DFT results

[PBE+U] Ba3FeGe5O14 (P1): net moment = 0.2 μB/atom
[optB88-vdW] orthorhombic Ni2Mn2N (Cmmm, No. 65), at p = 6 GPa: net moment = 1.2 μB/atom
[WC] Gd2O2Se (I4/mmm), on the lattice of Gd2O2Te: net moment = 2.8 μB/atom
[DFT-PBE] V2W3C (P4132): net moment = 0.0 μB/atom
[DFT-PBEsol] C14 Laves phase Fe2Nb (P63/mmc) (remark: doubtful): net moment = 0.1 μB/atom
[DFT (r2SCAN)] trigonal CrTl2O2F (P-3m1, No. 164): net moment = 0.5 μB/atom
[LDA (VWN)] CoMnO3 (R-3), +1.6% biaxial strain in the (0001) plane (remark: not the ground state): net moment = 1.1 μB/atom; vs experiment: unstrained CoMnO3 (ilmenite, R-3): saturation moment per atom 0.144 μB (extrapolated to 0 K and infinite field)
[DFT (LDA)] trigonal AgCo (P3m1, No. 156), (0001)-plane biaxial strain: -1.5%, cell clamped out of plane: net moment = 0.8 μB/atom